According to r2SCAN, Cs2GaTe4Tl [C2/c] has a G of 7 GPa and a Young modulus of 18 GPa.

At the r2SCAN+rVV10 level, Cs2In2O3 [Pnc2] shows a G of 21.3 GPa and a Young modulus of 56.1 GPa.

At the r2SCAN level, Co2Ge6Ni [P-3m1] shows a G of 45 GPa and a Young modulus of 121 GPa.

According to PBEsol, MgOs4Sc5 [P4/m] has a G of 60 GPa and a Young modulus of 158 GPa.

At the r2SCAN+U+rVV10 level, Cl5HW2 [Cm] shows a G of 12 GPa and a Young modulus of 29 GPa.

At the r2SCAN+rVV10 level, CuKS [Cmcm] shows a G of 11 GPa and a Young modulus of 28 GPa.

At the r2SCAN level, TiSn3O8 [Cmmm] shows a G of 103 GPa and a Young modulus of 266 GPa.

At the r2SCAN level, Ge2N8Ti5 [R-3m] shows a G of 97 GPa and a Young modulus of 232 GPa.